Simulation summary

r2SCAN+rVV10 with HSE06 band edges predicts that tetragonal AgTaF₆(001) with a hexagonal V₂AlC(0001) overlayer (remark: this method failed a lab check: a barrier's change between two metals on one substrate) has a ΦBn of 0.89 eV and a ΦBp of 4.31 eV.
r2SCAN gives H as an interstitial at the interface of Pd(001) on GaN(0001) (1.42×10¹⁴ per cm²) (remark: the cell has a built-in field; a lone dopant may differ; an idealized interface; this method failed its lab check on Si and Ge) an electron Schottky barrier height of 1.32 eV and a p-type Schottky barrier height of 1.03 eV.
r2SCAN with hybrid band edges gives amorphous TiO₂ deposited on InGaAs₂ (remark: a learned potential made the glass; this method failed its lab check) a CBO (barrier for electrons) of 1.386 eV and a VBO (barrier for holes) of 2.753 eV.
r2SCAN+rVV10 with HSE06 band edges predicts that Pnma Ni2Si(100) on P42/mmc PtS(101) (remark: this method failed a lab check: a barrier's change between two metals on one substrate) has a ΦBn of 0.67 eV and a ΦBp of 0.90 eV.